{"formula": "anatase TiO2 with 1 Be for Ti and 1 W for Ti in 16 formula units", "case": "lowest arrangement found, stress-free, space group P1, the ideal anatase cell's axes a ≤ b", "xc": "PBEsol on r²SCAN+rVV10 geometries", "remark": "this method missed its lab check", "optical dielectric constant ε_opt (E ∥ a)": 6.59, "b-axis optical permittivity": 6.47, "high-frequency dielectric constant along c": 5.98}
{"formula": "0.25 ML O(fcc)/Ir(111)-(2×2)", "case": "Ti atom (in Br3Ti; bonded to 3 Br, and to 2 O of the surface) of reacted TiBr4 (split into Br3Ti (on Ir and O) and Br (on Ir)), coverage 0.98 per nm²", "xc": "PBEsol ΔSCF on r²SCAN+rVV10 geometries", "remark": "not checked against measurements; other products may be lower; less sure for a transition metal in a compound", "EB(Ti 2p3/2) + Φ(adsorbate-free surface) − EB(Ti 2p3/2 of Ti bonded to 4 Br in gas-phase TiBr4) [eV]": -2.86}
{"formula": "beta-Ga2O3", "sg": "C2/m, #12", "case": "Va_{O}-S_{O} associate, on the O site with 3 Ga neighbours at a mean 1.91 Å and the O site with 3 Ga neighbours at a mean 1.91 Å, net spin 1 μB at charge +1 and 0 μB at charge 0, in a metastable form at charge 0", "xc": "HISS", "remark": "one charge is never the lowest (negative U); the host also self-traps holes; such values missed their lab check", "vertical luminescence energy for valence-band hole capture, initial defect charge 0 [eV]": 1.70, "vertical optical transition energy for hole ionization at q = +1 [eV]": 5.13}
{"formula": "manganese segregated at the Ru(0001)∥N-terminated WC-type TaN(0001) coincidence interface", "case": "one solute atom per 1.01 nm², matched at 16:13 surface cells, rotated by 13.9°, TaN strained by 2.2% and 2.2%", "xc": "r2SCAN", "remark": "not checked against measurements; an idealized interface, with no sites tried inside the TaN; the fracture surfaces are metastable", "E_seg^FS, solute from a bulk substitutional site in Ru to the Ru fracture surface (negative = binding) [eV]": -0.64}
{"formula": "non-crystalline In–Ga–Zn oxide with [In]:[Ga]:[Zn] = 4:1:1", "case": "O atom (bonded to 3 In and 1 Zn; 3.57 Å from the defect) at interstitial H (charge +1; as a hydroxyl; nearest metals In at 2.5 Å, In at 2.5 Å, In at 2.8 Å, In at 3.0 Å and In at 3.3 Å)", "xc": "r2SCAN", "remark": "such values missed their lab check; a learned potential made the glass", "¹⁷O quadrupole coupling C_Q (eQV_zz/h) [MHz]": -2.32, "quadrupolar asymmetry parameter ηQ": 0.10}
{"formula": "amorphous InGaZnO4 surface with OH at an areal density of 6.9 nm⁻²", "case": "Al atom (in C2H5Al; bonded to C, and to 3 O of the surface) of the adsorbed product of the step O-H* + O-AlEt2* → (O)2AlEt* + C2H6 (earlier: AlEt3 monomer binds at O-H and loses Et as C2H6), coverage 0.86 per nm²", "xc": "r²SCAN+rVV10", "remark": "one small patch, and a learned potential made the glass; the surface is metastable, as it has a lower form; the product may have lower forms", "r(Al-C) [angstrom]": 1.97, "d_min(Al_ads–O_surf) [angstrom]": 1.78, "max. Al-O bond length (adsorbate-substrate) [angstrom]": 1.87, "z coordinate relative to the highest non-hydrogen atom of the slab without adsorbate [angstrom]": -0.4}
{"formula": "clean InAs(111)B-(2×2) surface", "case": "reaction AsH3(g) → AsH2* + H* (dissociative adsorption) at two atoms of one trimer (bare As and bare As), 1.92 nm² cell", "xc": "r²SCAN+rVV10", "remark": "not checked against measurements; other bonds change too", "reaction energy ΔE, separated reactants → product [eV]": 1.07}
{"formula": "first transition state in the aqueous cleavage of the Si-O bond of SiF3-OAl(OH)2(H2O) (a cluster model of a silicate of Al) by HF", "case": "3 further explicit waters, etchant at 1 mol/L, associative path; at this point: Si-F forms", "xc": "ωB97M-V/SMD//B3LYP-D4", "Si-O Wiberg bond order (bond to the leaving group)": 0.89, "IAO-derived charge of the silicon center [e]": 2.04, "intrinsic atomic orbital (IAO) charge of the departing oxygen [e]": -1.06, "Si-F Wiberg bond order (forming bond)": 0.20}
{"formula": "bare Ge(100), with buckled dimers (p(2×2))", "case": "Si atom (bonded to 3 H and N) of intact adsorbed SiH3(NiPr2), coverage 0.78 per nm²", "xc": "PBEsol ΔSCF on r²SCAN+rVV10 geometries", "remark": "not checked against measurements", "ΔBE(Si 2p3/2) vs. Si bonded to 3 H and N in SiH3(NiPr2)(g) [eV]": -0.51}
{"formula": "MgO", "sg": "Fm-3m", "case": "interstitial O, net spin 1 μB at charge -1 and 0 μB at charge -2", "xc": "HSE06", "remark": "one charge is never the lowest (negative U); the carrier changes its orbital on the way; one vibration describes it poorly; from an extrapolated curve; such barriers missed their lab check, and real ones can be far lower", "ΔEb for hole capture, q = -2 (classical, from potential energy curves along the configuration coordinate) [eV]": 1.61}
{"formula": "cubic Sc2O3", "case": "Zr_{Sc}-F_{O} associate, charge 0, on the Sc site with 6 O at 2.08 to 2.16 Å, atom: F with 3 Sc at 2.14 to 2.27 Å, 1 Zr at 2.64 Å and 4 O at 2.66 to 2.76 Å, part of the defect", "xc": "PBEsol ΔSCF on r²SCAN geometries", "remark": "such values missed their lab check, which had only other elements", "F 1s core-level binding energy shift relative to substitutional F on the O site in charge state +1 [eV]": -0.65}
{"formula": "amorphous In-Ga-Zn oxide (In:Ga:Zn = 10:1:1)", "case": "Ga atom (bonded to 4 O; 2.89 Å from the defect) at an O vacancy holding two H (charge 0; as two H on metals; the missing O was bonded to 2 In and 1 Ga; nearest metals In at 1.8 Å, In at 2.1 Å, Ga at 2.9 Å, In at 3.2 Å and In at 3.5 Å)", "xc": "r2SCAN", "remark": "not checked against measurements; a learned potential made the glass; with the core hole its sign may differ", "initial-state contribution to the Ga 1s binding energy shift from the average over Ga atoms in the defect-free film [eV]": 0.33, "initial-state Ga 1s core-level shift (CLS) from the same atom's binding energy in the pristine structure [eV]": 0.28}
{"formula": "amorphous Ga-Zn-O with Ga:Zn = 2:1", "case": "Ga atom (bonded to 5 O; to 4 O without the defect; 2.98 Å from the defect) at interstitial H (charge -1; as a hydroxyl; nearest metals Ga at 2.4 Å, Ga at 2.4 Å, Ga at 2.6 Å, Ga at 2.9 Å and Ga at 3.0 Å)", "xc": "r2SCAN", "remark": "not checked against measurements; a learned potential made the glass; metals trap two of the electrons; includes a lasting rearrangement of the glass; without the cell's charged background, about 0.2 eV higher per unit of positive charge; with the core hole its sign may differ", "initial-state contribution to the Ga 1s binding energy shift from the average over Ga atoms in the defect-free film [eV]": -0.28, "initial-state Ga 1s core-level shift (CLS) from the same atom's binding energy in the pristine structure [eV]": -0.43}
{"formula": "a single Cu adatom at an A step (with a square microfacet) of Pd(111)", "xc": "RPBE", "remark": "the same calculation in r2SCAN+rVV10 missed its lab check on barriers; the slab's magnetism may be an artefact", "Ea for hopping on the upper terrace [eV]": 0.106, "migration barrier along the step bottom, by hopping [eV]": 0.402, "step-descent barrier by hopping, from the upper step edge [eV]": 0.415, "saddle-point energy for hopping down the step relative to the terrace-diffusion saddle point [eV]": 0.322, "activation energy for step descent via the exchange mechanism, starting at the upper edge [eV]": 0.419, "additional step-edge barrier for exchange descent, taken as descent saddle energy minus terrace saddle energy [eV]": 0.326}
{"formula": "Co2Si", "sg": "Pnma", "case": "randomly placed interstitial O atoms, 6.2 per 100 lattice sites, begun with parallel moments", "xc": "PBEsol", "remark": "any ferromagnetism of this host is weak, and may not be real", "g(EF), electronic density of states per atom at the Fermi level [states/(eV atom)]": 0.77}
{"formula": "the reaction Rh(acac)(cod)* → Rh(cod)* + acac* on Rh(111) precovered with 11.4 Al per nm²", "case": "1.57 nm² cell, acac: acetylacetonate, cod: 1,5-cyclooctadiene", "xc": "optB88-vdW//rev-vdW-DF2", "remark": "the same calculation in rev-vdW-DF2 missed its lab check on clean surfaces' barriers; a bond is so stretched that an adsorbate may be little more than its pieces; the layer has a lower arrangement that the search missed; the search may have missed a lower arrangement of the layer", "activation barrier relative to the adsorbed reactant [eV]": 0.06}
{"formula": "Si on C's site near the interface of nitrided SiO2 on the polar faces of 4H-SiC", "case": "3.1 Å into the 4H-SiC from interface 2, the C face, (000-1), of 4H-SiC against nitrided SiO2, at a site bonded to 4 Si", "xc": "r2SCAN", "remark": "one site in one model; not converged with the cell's size; the same calculation in HSE06 missed its lab check", "effective correlation energy U_eff at charge state 0 [eV]": 1.95}
{"formula": "wurtzite CdS (P63mc) with an In-for-Cd substitution level of 1.39%, 2.8×10²⁰ per cm³", "case": "periodic array of neutral dopants, at the undoped r2SCAN+rVV10 lattice, no spin-orbit coupling", "xc": "TASK on r²SCAN geometries", "remark": "the same calculation in HSE06 missed its lab check", "calculated Eg(doped) − Eg(undoped), taken between host-like band edges [eV]": -0.069}
{"formula": "pristine hexagonal La2O3(0001)", "case": "Cl atom (bonded to 2 La of the surface) of reacted SiH2Cl2 (split into ClH2Si (on La and O) and Cl (on La)), coverage 0.83 per nm²", "xc": "r²SCAN on r²SCAN+rVV10 geometries", "remark": "other products may be lower; a little less sure, as it converged slowly", "final-state partial charge on Cl from Bader analysis, including the charge of the core hole [e]": 0.00, "adsorbate's uptake of Bader electrons in response to core ionisation (overstates the charge transfer)": 0.18}
{"formula": "CaF2", "sg": "Fm-3m", "case": "O on F's site, charge -1, Td symmetry, local vibrational mode: the only one, 3-fold degenerate", "xc": "r2SCAN", "mode kinetic energy fraction on the defect O": 0.65, "mode KE fraction on one Ca at 2.21 Å from defect O (higher of 2 values)": 0.03, "mode KE fraction on one Ca at 2.22 Å from defect O (higher of 2 values)": 0.02, "fraction of the mode's kinetic energy on a Ca atom 2.22 Å from the defect's O atom (smaller fraction of 2 such atoms)": 0.02, "fraction of the mode's kinetic energy on a Ca atom 2.21 Å from the defect's O atom (smaller fraction of 2 such atoms)": 0.02}
{"formula": "gas-phase reaction Si(OCH3)3(CH2CH2CH3) + cyclo[NHSiH2NHSiH2] → Si(OCH3)2(CH2CH2CH3)(NHSiH2NHSiH2OCH3)", "case": "second reactant: a molecular model of a silazane ring of two Si; surface modeled: silicon nitride", "xc": "transition-state theory with Eckart tunneling on PBE0-D3(BJ)//ωB97X-D3(BJ)", "remark": "not checked against measurements; a structure keeps a stray imaginary mode; a lower saddle may exist", "log10 of the high-pressure-limit rate constant (cm³ molecule⁻¹ s⁻¹) at 100 °C": -20.3, "log10 of the high-pressure-limit rate constant (cm³ molecule⁻¹ s⁻¹) at 200 °C": -19.7, "log10 of the high-pressure-limit rate constant (cm³ molecule⁻¹ s⁻¹) at 300 °C": -19.2, "log10 of the high-pressure-limit rate constant (cm³ molecule⁻¹ s⁻¹) at 400 °C": -18.9}
{"formula": "isolated Ta adatom on strained Au(111) (in-plane εxx = εyy = −1.5%)", "xc": "transition-state theory on RPBE", "remark": "not checked against measurements; a lower route may have been missed; a lower site may have been missed; the adatom is metastable, as it's lower once it enters or rearranges the surface; the prefactor is assumed, and may be tenfold off; only a scale, as the barrier is under 3 kT", "per-path rate constant for hopping in the lowest-barrier direction at 25 °C [s⁻¹]": 7.6e+11, "per-path rate constant for hopping in the lowest-barrier direction at 100 °C [s⁻¹]": 1.5e+12, "per-path rate constant for hopping in the lowest-barrier direction at 250 °C [s⁻¹]": 3.3e+12, "per-path rate constant for hopping in the lowest-barrier direction at 400 °C [s⁻¹]": 5.5e+12}
{"formula": "amorphous Ga-Zn-O with Ga:Zn = 5:1", "case": "Ga atom (bonded to 5 O at 1.88 to 2.04 Å), defect-free, quenched sample 7", "xc": "r2SCAN", "remark": "such values missed their lab check; a learned potential made the glass; the sign means little, as η is near 1", "NQCC C_Q for Ga-71 [MHz]": 29.0, "quadrupolar asymmetry parameter ηQ": 0.96}
{"formula": "monolayer NbOF2 in the NbOI2 structure", "case": "in a form that is antipolar, with alternate rows of cells reversed, on the polar form's lattice", "xc": "PBEsol", "remark": "not checked against measurements", "energy difference ΔE (this structure minus the polar one) [meV per 8-atom cell]": -3.7}
{"formula": "amorphous SiO2 surface with OH at an areal density of 4.1 nm⁻²", "case": "O atom (in C4H11O2Si; bonded to C and Si) of the adsorbed product of the step O-Si(nPr)(OMe)2* + H2O → O-Si(nPr)(OH)(OMe)* + MeOH (earlier: Si(nPr)(OMe)3 binds at O-H and loses OMe as MeOH), coverage 0.69 per nm²", "xc": "HSE06 ΔSCF on r²SCAN+rVV10 geometries", "remark": "not checked against measurements; one small patch, and a learned potential made the glass; the surface is metastable, as it has a lower form; the product may have lower forms", "core-level O 1s binding-energy shift (relative to O bonded to C and Si in gaseous Si(nPr)(OMe)3) [eV]": 0.04}
{"formula": "SrO-terminated (001) face of tetragonal SrTiO3, bare to begin with, after each of 2.5 O per nm² is replaced by 2 Cl", "case": "reaction O(surface) + 2 HCl(g) → 2 Cl(surface) + H2O(g), 1.21 nm² cell", "xc": "RPBE//r²SCAN+rVV10", "remark": "not checked against measurements; a rebuilt layer, which a real surface needn't reach", "coverage-averaged reaction energy, 0 → this coverage [eV]": -2.86, "average reaction energy from 0.8 per nm² to this coverage [eV]": -2.62}
{"formula": "AuAl2", "sg": "Fm-3m, #225", "case": "C at a vacancy of Au near Au on Al's site", "xc": "r²SCAN + defect scattering theory", "remark": "not checked against measurements; less reliable, as a host atom has left its site; spin-orbit coupling would change it", "dρ_0/dc (c → 0) [μΩ cm per at.%]": 16.2}
{"formula": "Pd2Si", "sg": "P-62m, #189", "case": "vacancy-assisted Nb migration, on Pd's site, paired with a vacancy of Pd", "xc": "r2SCAN", "Bader charge of Nb in the lowest-energy configuration [e]": 1.23, "magnetic moment of the niobium atom in the minimum-energy configuration [Bohr magnetons]": 0, "defect relaxation volume in the ground state [Å^3]": -2.7, "shortest Nb–Si interatomic distance in the most stable configuration [angstrom]": 2.62, "shortest Nb–Pd interatomic distance in the most stable configuration [angstrom]": 2.78}
{"formula": "OH⁻-mediated Ta–O bond scission in the Ta2O5 model cluster TaO(OH)2-OTaO(OH)2 in water", "case": "3 further explicit waters, etchant at 1 mol/L, hydrolysis", "xc": "PBE0-D3(BJ)/SMD//B3LYP-D4", "remark": "this method missed its lab check; the metal has fewer neighbors than in many solids, so may react far more easily than its film; the metal may hold too few waters; ωB97M-V's barriers on metals are below measured ones; forms with a further bridge, which can be much lower, were left out", "Δ‡G at 25 °C (greatest increase from the reactants or any preceding local minimum) [kJ/mol]": 49.6, "decadic logarithm of the Eyring–Polanyi rate per bond in s⁻¹ at 25 °C with etchant at 1 mol dm⁻³": 4.1}
{"formula": "the reaction Al(CH3)2Cl* → Al(CH3)2* + Cl* on Al-terminated Al3Ta(110) precovered with 17.2 Al per nm²", "case": "1.4 nm² cell", "xc": "harmonic transition-state theory on rev-vdW-DF2", "remark": "this method missed its lab check on clean surfaces' barriers", "log10(kf/s⁻¹) at 200 °C": 10.3, "log10(kf/s⁻¹) at 300 °C": 10.6, "log10(kf/s⁻¹) at 400 °C": 10.8, "log10 kb (s⁻¹ per site, unit coverages) at 300 °C": 11.1, "log10 of the fraction of gas-phase collisions with the surface that lead to reaction at 300 °C": 0.0}
{"formula": "a shorted capacitor of polar (Pca21) ZrO2 (111) between Ag(111) electrodes", "case": "6 cation planes thick, fcc Ag strained to fit the film, abrupt single-domain model, polarization counted from cubic fluorite", "xc": "r²SCAN+rVV10", "remark": "this method missed its lab check; the electrode is strained by up to 6.2%; includes any change in the interface's bonding", "change in electron barrier height on polarisation reversal (pointing away from the electrode minus towards it) [eV]": 0.48, "λ_eff of the electrode/film interface [angstrom]": 0.087}
{"formula": "gaseous PdF3", "case": "name: palladium trifluoride", "xc": "binary-encounter-Bethe (BEB) theory on G0W0 levels//ωB97X-D3(BJ)", "remark": "not checked against measurements", "total cross section for ionization by electron impact at 15 eV [Å²]": 0.248, "total cross section for ionization by electron impact at 20 eV [Å²]": 1.72, "total cross section for ionization by electron impact at 30 eV [Å²]": 4.36, "total cross section for ionization by electron impact at 50 eV [Å²]": 7.06, "total cross section for ionization by electron impact at 70 eV [Å²]": 8.16, "total cross section for ionization by electron impact at 100 eV [Å²]": 8.66}